Crystal	System	Method	Remark	Quadrupole coupling C_Q of ⁷¹Ga [MHz]	Field-gradient asymmetry η
glassy InGaZnO4	Ga atom (bonded to 4 O and 1 H; to 4 O without the defect; 1.80 Å from the defect) at interstitial H (charge -1; as H on metal; nearest metals Zn at 1.7 Å, Ga at 1.8 Å, Zn at 2.7 Å, Ga at 2.9 Å and Zn at 3.0 Å)	r2SCAN	such values missed their lab check; a learned potential made the glass; usually not the lowest form at this charge	20.2	0.07